First-principles data

We ran HSE06 hybrid DFT on tetragonal K4Cd4As2BiSb [I4mm] ((110) biaxial strain, ε = -3.6%) and found that its out-of-plane strain ε_⊥ for the (110) orientation is 1.787 %.
When Ruddlesden–Popper Sr3Ti2O7 [I4/mmm] (-3% biaxial strain in the (110) plane) is calculated with r2SCAN meta-GGA, the out-of-plane strain ε_⊥ for the (110) orientation is 1.967 %.
We ran GGA-PBEsol on rock-salt TbTe ((110) biaxial strain, ε = -2%) (remark: doubtful: the cells may be in different spin or electronic states, so their differences needn't come from the stated change) and found that its out-of-plane strain ε_⊥ for the (110) orientation is 1.648 %.
We ran HSE06 hybrid DFT on tetragonal ordered W0.75Mo0.25O3 [I4mm] ((110) biaxial strain, ε = -2%) and found that its out-of-plane strain ε_⊥ for the (110) orientation is 1.615 %.
When tetragonal MgSc2Ir [P4/mmm] ((110) biaxial strain, ε = +1%) is calculated with r2SCAN meta-GGA, the out-of-plane strain ε_⊥ for the (110) orientation is -0.997 %.
When tetragonal Mn2Ga5 [P4/mbm] ((110) biaxial strain, ε = +1.2%) is calculated with GGA-PBEsol, the out-of-plane strain ε_⊥ for the (110) orientation is -0.591 %.
When chalcopyrite AgGaS2 ((110) biaxial strain, ε = +0.8%) is calculated with HSE06 hybrid DFT, the out-of-plane strain ε_⊥ for the (110) orientation is -0.689 %.
We ran r2SCAN meta-GGA on tetragonal Al2Zr2TeSe [P4mm] ((110) biaxial strain, ε = +2%) and found that its out-of-plane strain ε_⊥ for the (110) orientation is -2.901 %.
When tetragonal Mo3GeSi5 [I4mm] ((110) biaxial strain, ε = +2%) is calculated with r2SCAN meta-GGA, the out-of-plane strain ε_⊥ for the (110) orientation is -0.652 %.
We ran r2SCAN meta-GGA on tetragonal Ta5Ga3 [I4/mcm] ((110) biaxial strain, ε = +0.8%) and found that its out-of-plane strain ε_⊥ for the (110) orientation is -0.490 %.
We ran r2SCAN meta-GGA on tetragonal BaPt2P [I41/amd] ((110) biaxial strain, ε = +3%) and found that its out-of-plane strain ε_⊥ for the (110) orientation is -4.167 %.
When tetragonal Sr2Zn3Al5 [P-4m2] ((110) biaxial strain, ε = -3%) is calculated with r2SCAN meta-GGA, the out-of-plane strain ε_⊥ for the (110) orientation is 2.399 %.